Simulation summary

Si on C's site near the interface of nitrided SiO2 on the polar faces of 4H-SiC, 3.8 Å into the 4H-SiC from interface 1, the Si face, (0001), of 4H-SiC against nitrided SiO2, at a site bonded to 4 Si; HISS (remark: one site in one model; the same calculation in HSE06 missed its lab check); trap energy ET − EV for the +1/0 transition, with EV of 4H-SiC: 0.42 eV